Simulation summary

When a tungsten atom occupying a cadmium lattice site in wurtzite CdS is calculated with hybrid DFT (HSE06), the distance from the W atom to its nearest neighbour, S (charge +3) is 2.25 Å, the displacement of the W atom from the lattice site (charge +3) is 0.02 Å, the distance from the W atom to its nearest neighbour, S (charge +2) is 2.32 Å, the displacement of the W atom from the lattice site (charge +2) is 0.02 Å, the distance from the W atom to its nearest neighbour, S (charge +1) is 2.37 Å and the displacement of the W atom from the lattice site (charge +1) is 0.12 Å.